DFT results

DFT (r2SCAN) predicts that Al₂MgY (P4/mmm, #123) has a mean atomic volume of 20.8 Å3/atom. r2SCAN+rVV10 gives At₂Gd₂Si (P-3m1, #164) a mean atomic volume of 34.5 Å3/atom. DFT (r2SCAN) predicts that Cu₁₂Ga₃Si (P4/mmm, #123) has a mean atomic volume of 12.0 Å3/atom. DFT (r2SCAN) predicts that B₃Pt₇Rh (Cm, #8) has a mean atomic volume of 13.3 Å3/atom. DFT (r2SCAN) predicts that Be₂GeO₇Pm₂ (P-42₁m, #113) has a mean atomic volume of 11.5 Å3/atom. r2SCAN+rVV10 predicts that Pu₂S₆Tl₃Zr (C2/m, #12) has a mean atomic volume of 25.5 Å3/atom. DFT (r2SCAN) gives Al₅Pd₃Sr (Cmcm, #63) a mean atomic volume of 18.8 Å3/atom. DFT (r2SCAN) predicts that InMg₃Ni₈ (R3m, #160) has a mean atomic volume of 13.0 Å3/atom. DFT (r2SCAN) gives BMoTa (Cmcm, #63) a mean atomic volume of 12.8 Å3/atom. DFT (r2SCAN) predicts that ordered ZnGa₀.₅Al₁.₅ (P6₃/mmc, #194) has a mean atomic volume of 15.6 Å3/atom. DFT (r2SCAN) predicts that La₂MgRh₃Sn₄ (P-4m2, #115) has a mean atomic volume of 22.8 Å3/atom. DFT (r2SCAN) predicts that AsNbTi (Pnma, #62) has a mean atomic volume of 16.7 Å3/atom. DFT (r2SCAN) predicts that Rh₃Zn₇ (C2/m, #12) has a mean atomic volume of 13.5 Å3/atom. DFT (r2SCAN) predicts that CaCu₂O₄ (Pbcm, #57) has a mean atomic volume of 11.4 Å3/atom. DFT (r2SCAN) gives CrFe₆Mn (R-3m, #166) a mean atomic volume of 12.1 Å3/atom. r2SCAN+rVV10 predicts that ordered BaSe₀.₂₅S₀.₇₅ (Cmmm, #65) has a mean atomic volume of 33.5 Å3/atom.